Pd3Sn (space group Pmmn), lattice fixed to that of Cu3Sn / r2SCAN meta-GGA / average distance from each atom to its closest neighbor: 2.647 Å / mean distance between the palladium site and the 12 closest atoms: 2.709 Å
Sr2P2O7 (space group C2/m), +3.38% shear strain between [001] and [010] / r2SCAN meta-GGA / average distance from each atom to its closest neighbor: 1.698 Å / minimum first-shell coordination distance d_min of P: 1.517 Å / longest P bond length in the first coordination shell: 1.607 Å
Ga2Al3P2Bi3 (space group R3m), lattice fixed to that of Ga2Al3P2Sb3 / r2SCAN meta-GGA / average distance from each atom to its closest neighbor: 2.475 Å / mean distance between the bismuth site and the 4 closest atoms: 2.632 Å
Ru3Ga (space group I4/mmm), lattice fixed to that of Mn3Ga / r2SCAN meta-GGA / average distance from each atom to its closest neighbor: 2.643 Å / mean distance between the ruthenium site and the 12 closest atoms: 2.661 Å
Ti2Se (space group P63/mmc), -3.6% biaxial strain in the (0001) plane, other dimensions held / r2SCAN meta-GGA / average distance from each atom to its closest neighbor: 2.550 Å / minimum first-shell coordination distance d_min of Ti: 2.550 Å / longest Ti bond length in the first coordination shell: 2.767 Å
V2Zn5Fe (space group C222) / r2SCAN meta-GGA (remark: doubtful: two programs disagree under PBEsol) / average distance from each atom to its closest neighbor: 2.571 Å / cell length a: 5.992 Å / mean distance between the iron site and the 12 closest atoms: 2.705 Å
Rb3InH6 (space group Fm-3m), lattice fixed to that of Rb3RhH6 / r2SCAN meta-GGA / average distance from each atom to its closest neighbor: 2.190 Å / mean distance between the indium site and the 6 closest atoms: 1.897 Å
Ag2CdGeS4 (space group I-4), lattice fixed to that of Ag2ZnGeS4 / r2SCAN meta-GGA / average distance from each atom to its closest neighbor: 2.309 Å / mean distance between the cadmium site and the 4 closest atoms: 2.481 Å
Al4NP2Sb (space group P3m1), lattice fixed to that of Ga4NP2Sb / r2SCAN meta-GGA / average distance from each atom to its closest neighbor: 2.238 Å / average distance from the Al site to its first coordination shell: 2.330 Å
Mn2Ru4Al3In3 (space group I4/mmm) / r2SCAN meta-GGA (remark: doubtful: two programs disagree under PBEsol) / average distance from each atom to its closest neighbor: 2.645 Å / cell length a: 4.508 Å / c-axis lattice parameter: 18.07 Å
ZnInAsSe (space group R3m), biaxially strained by +1% in the (0001) plane, cell otherwise fixed / HSE06 hybrid DFT / average distance from each atom to its closest neighbor: 2.523 Å / minimum first-shell coordination distance d_min of As: 2.455 Å / longest As bond length in the first coordination shell: 2.602 Å
Ta3ZrW2 (space group P4/mmm), [001] axis strained by +3%, remaining dimensions unchanged / r2SCAN meta-GGA / average distance from each atom to its closest neighbor: 2.830 Å / minimum first-shell coordination distance d_min of Ta: 2.764 Å / longest Ta bond length in the first coordination shell: 3.256 Å
MgNi2Ga (space group P4/mmm), lattice fixed to that of MgPd2Ga / r2SCAN meta-GGA / average distance from each atom to its closest neighbor: 2.691 Å / mean distance between the nickel site and the 12 closest atoms: 2.795 Å
LaZnAs (space group P3m1), lattice fixed to that of LaAuAs / DFT (PBEsol) / average distance from each atom to its closest neighbor: 2.748 Å / mean distance between the zinc site and the 3 closest atoms: 2.545 Å
InGa3NAs3 (space group Pm), +3% biaxial strain in the (010) plane, other dimensions held / r2SCAN meta-GGA / average distance from each atom to its closest neighbor: 2.283 Å / minimum first-shell coordination distance d_min of As: 2.443 Å / longest As bond length in the first coordination shell: 2.741 Å
TaSe2 (space group R-3m), +3% biaxial strain in the (0001) plane, other dimensions held / r2SCAN+D3(BJ) / average distance from each atom to its closest neighbor: 2.610 Å / minimum first-shell coordination distance d_min of Se: 2.610 Å / longest Se bond length in the first coordination shell: 2.610 Å